BEEF-vdW on rescaled rev-vdW-DF2 geometries run on substitutional Hf at the Ti site 4.7 Å below the Si-terminated C54-TiSi₂(111) surface, a < b < c setting (remark: the same calculation in rev-vdW-DF2 missed its lab check on pure metals; the clean surface is partly reconstructed) finished: substitution energy of Hf for Ti relative to bulk Hf and bulk Ti = 0.39 eV